[DFT (r2SCAN)] InGaZnO4 in the amorphous state, Zn atom (bonded to 4 O; 2.78 Å from the defect) at an O vacancy holding one H (charge +1; as H on metal; the missing O was bonded to 1 Ga and 2 Zn; nearest metals Zn at 1.9 Å, Zn at 2.1 Å, Ga at 2.1 Å, Zn at 2.8 Å and In at 3.3 Å) (remark: not checked against measurements; a learned potential made the glass; includes a lasting rearrangement of the glass; without the cell's charged background, about 0.2 eV higher per unit of positive charge; with the core hole its sign may differ): initial-state Zn 1s binding-energy shift (relative to its element's mean in the defect-free film) = 0.18 eV, initial-state Zn 1s binding-energy shift (relative to the same atom without the defect) = 0.25 eV